At the DFT (r2SCAN) level, Hf4ZnC2As (No. 187) shows a density of electronic states at εF of 0.52 per eV per atom.
According to DFT (r2SCAN), V6CrCo (No. 65) has a volume of 12 Å^3/atom.
According to DFT (r2SCAN), Ba4CdIn (No. 123) has a width of the hyperbolic region of 0.00 eV and an average imaginary part of the interband relative permittivity (800–2500 nm) of 26.
At the r²SCAN+rVV10 level, Bi4SnS7 (No. 164) shows a bulk modulus of 38 GPa.
According to r²SCAN+rVV10, Ca5As4 (Cmce) has an effective electron mass in the c direction of 0.50 m₀, a b-axis electron effective mass of 0.66 m₀ and an effective electron mass in the a direction of 11 m₀.
According to DFT (r2SCAN), LaPdPt (No. 63) has a λ at the reflectance dip of 570 nm and a dip reflectivity R_dip of 46 %.
At the DFT (r2SCAN) level, Gd4Al4O11 (No. 1) shows a hole effective mass along a direction 11° from [110] of 0.59 m₀ and a hole effective mass along a direction 11° from [1−10] of 0.79 m₀.
At the DFT (r2SCAN) level, Fe3Rh4 (No. 139) shows a product of resistivity and electron mean free path along the least favourable axis of 21.5 ×10⁻¹⁶ Ω m² and a spin polarisation of the current of 54 %.
According to DFT (r2SCAN), Sc4CoRh2Ga (R-3m) has a bulk modulus of 118 GPa.
At the DFT (r2SCAN) level, RhPd14Sb (No. 38) shows a formation enthalpy of -0.1 eV/atom.
According to DFT (r2SCAN), Ni5Pt2Cu (No. 139) has a volume of 12 Å^3/atom.
According to DFT (r2SCAN), La2PtAgGe4 (Amm2) has an ωp of 3.18 eV, an rms electron group velocity at EF of 5.00 ×10⁵ m/s, an interconnect figure of merit ρλ of 27.0 ×10⁻¹⁶ Ω m², a minimum plasma frequency of 2.54 eV, a maximum plasma energy ħω_p of 3.76 eV and a figure of merit ρλ along the optimal transport axis of 21.4 ×10⁻¹⁶ Ω m².
At the DFT (r2SCAN) level, Ta2VFe (No. 123) shows a Js of 0.007 T and a spin polarization at EF of 13 %.
At the DFT (r2SCAN) level, Ca4MgIr (No. 15) shows a formation enthalpy of -0.2 eV/atom.
At the DFT (r2SCAN) level, ThRuH3 (No. 63) shows a calculated bandgap of 0.0 eV.
According to r²SCAN+rVV10, ordered Mg0.5Hg0.5Se (No. 12) has an average Bader volume per Mg atom of 6.3 Å^3, an average Bader volume per Hg atom of 26.1 Å^3 and an average Bader volume per Se atom of 32.4 Å^3.
According to DFT (r2SCAN), YScZn6 (No. 123) has a real part of the dielectric constant at a wavelength of 633 nm of 7.2 and an absorptive part ε2 of the complex permittivity for 633 nm light of 21.
At the DFT (r2SCAN) level, ScCuZn4 (No. 51) shows a reflectivity at 450 nm of 57 %, a reflectivity at 550 nm of 58 %, a reflectivity at 633 nm of 59 % and a reflectivity at 650 nm of 59 %.
At the r²SCAN+U level, MgTi8O16 (No. 1) shows a calculated bandgap of 0.6 eV.
At the r²SCAN+rVV10 level, C24H34O2S2 (No. 2) shows a me* at 2° from b of 3.4 m₀ and a conduction-band effective mass at 4° from the a axis of 20 m₀.
At the DFT (r2SCAN) level, Sc5Pd6Zn (No. 71) shows a λ at the reflectance dip of 410 nm and a dip reflectivity R_dip of 27 %.
At the r²SCAN+rVV10 level, Ce3GaBr3 (No. 221) shows a net magnetization of 0.0 μ_B/atom.
At the r²SCAN+rVV10 level, ordered In0.5Ga0.5F2 (No. 15) shows a magnitude of CQ(Ga) of 23.9 MHz and a highest pure quadrupole resonance frequency of gallium of 13.6 MHz.
According to DFT (r2SCAN), Tb2RhSi3 (No. 194) has a shear modulus μ of 76.8 GPa, an E of 188 GPa, a Poisson's ratio of 0.22, a ρ of 7.32 g/cm³, a B of 108 GPa and an AU of 0.30.
At the DFT (r2SCAN) level, Ta6NbPt (Amm2) shows an interband imaginary permittivity ε″ at 0.5 eV of 106, an interband imaginary permittivity ε″ at 0.75 eV of 86, an interband imaginary permittivity ε″ at 1 eV of 74, an interband imaginary permittivity ε″ at 1.25 eV of 49, an interband imaginary permittivity ε″ at 1.5 eV of 37 and an interband imaginary permittivity ε″ at 2 eV of 24.
According to r²SCAN + SOC, BiMgF5 (No. 71) has a spin splitting ΔEVB of 0.00 meV, a VB spin-splitting coefficient α of 0.00 eV Å, a spin-orbit-induced spin splitting in the conduction band of 0.00 meV and a spin-splitting strength α in the conduction band of 0.00 eV Å.
According to DFT (r2SCAN), AgAu5Zn3 (P63/mcm) has a formation enthalpy of -0.2 eV/atom.
At the DFT (r2SCAN) level, EuRuCdH6 (No. 216) shows a local magnetic moment on Eu of 6.64 μB.
At the r²SCAN+rVV10 level, BaPdSb (No. 109) shows an average net Bader charge per Ba atom of 1.30 e, an average net Bader charge per Pd atom of -0.71 e and an average net Bader charge per Sb atom of -0.59 e.
At the DFT (r2SCAN) level, CaLaMg2In2 (P-3m1) shows a per-atom electron population of the occupied La(5d) states of 2.5, a centre of gravity of the occupied La 5d states with respect to the Fermi energy of -1.66 eV, a per-atom electron population of the occupied La(4f) states of 0.1, a centre of gravity of the occupied La 4f states with respect to the Fermi energy of -0.92 eV, a per-atom electron population of the occupied In(5s) states of 1.4 and a centre of gravity of the occupied In 5s states with respect to the Fermi energy of -5.51 eV.
According to DFT (r2SCAN), Sc2Nb4Al3C3 (No. 15) has a product of resistivity and electron mean free path along the least favourable axis of 30.0 ×10⁻¹⁶ Ω m².
According to DFT (r2SCAN), MnRh2Ir5 (No. 139) has an interband imaginary permittivity ε″ at 0.5 eV of 209, an interband imaginary permittivity ε″ at 0.75 eV of 134, an interband imaginary permittivity ε″ at 1 eV of 83, an interband imaginary permittivity ε″ at 1.25 eV of 57, an interband imaginary permittivity ε″ at 1.5 eV of 48 and an interband imaginary permittivity ε″ at 2 eV of 39.